Computed values

Task: estimate the r²SCAN+rVV10 result for a freestanding (112)-oriented tetragonal Hf0.5Zr0.5O2 (P42/nmc) thin film with a thickness of 8 cation layers ((hkl) in the 3.6 × 3.6 × 5.2 Å cell setting, Hf/Zr ordered in alternate planes, 2×1 in-plane supercell, no adsorbates) (remark: not checked against measurements; it may have no barrier to the lower form; only metastable; the k-mesh can miss a band edge).
Answer: ionisation energy (mean of both faces) 6.41 eV, electron affinity (mean of both faces) 2.36 eV and calculated band gap (counting any surface states) 4.05 eV

Q: What does r²SCAN+rVV10 give for a slab model of the orthorhombic Pca21 HfO2 (011) surface (free-standing, 8 cation layers) (polar axis ∥ c, biaxial strain ε = +1.5%, 1 × (OH⁻ on the +P face, H⁺ on the −P face) added per 38 Å² surface cell) (remark: the same calculation in HSE06 missed its lab check; sensitive to the arrangement of H; the k-mesh can miss a band edge)?
A: The ionisation energy (from the bulk band edge, polarization's positive face) is 7.55 eV and the ionisation energy (from the bulk band edge, polarization's negative face) is 5.98 eV.

Task: estimate the HSE06 on r²SCAN+rVV10 geometries result for a slab model of the orthorhombic Pca21 ZrO2 (111) surface (free-standing, 2 cation layers) (polar c axis, 1×2 supercell, 1 O²⁻ added to the positive surface and as many removed from the negative surface per 92 Å² cell, surfaces labeled by the as-cut polarization) (remark: not checked against measurements; the film left that phase as it relaxed, and what it became depends on the search; the k-mesh can miss a band edge).
Answer: ionisation energy (polarization's positive face) 7.83 eV, ionisation energy (polarization's negative face) 7.79 eV, electron affinity (polarization's positive face) 2.45 eV, electron affinity (polarization's negative face) 2.41 eV and calculated band gap (counting any surface states) 5.38 eV

Q: What does one-shot HSE06 on r²SCAN+rVV10 orbitals and geometries give for a free-standing rutile (P42/mnm) TiO2(101) slab with 6 cation layers (double-sided adsorption, 5 H2O per side per (2×1) cell of 50 Å²) (remark: this method missed its lab check; some molecules are loosely bound and turn easily; sensitive to the arrangement of H; the k-mesh can miss a band edge)?
A: The ionisation energy (from the bulk band edge, face with the higher vacuum level) is 6.82 eV and the ionisation energy (from the bulk band edge, face with the lower vacuum level) is 6.55 eV.